Simulation summary

LDA gives neutral V_{Zr} (site 2 of 2) in a sheet of Zr3S4Se2 (27-site supercell) (remark: doubtful: the moment doesn't fit the electron count, so bands are partly filled on this k-mesh) a cell spin magnetic moment of 1.5 Bohr magnetons and a max. atomic spin moment ms of 0.296 Bohr magnetons.

PBE+D3(BJ) gives Pb_{In} in InGaSe2 [P-6m2] (1-in-8 replacement) (remark: doubtful: the moment doesn't fit the electron count, so bands are partly filled on this k-mesh) a cell spin magnetic moment of 0.720 Bohr magnetons and a max. atomic spin moment ms of 0.072 Bohr magnetons.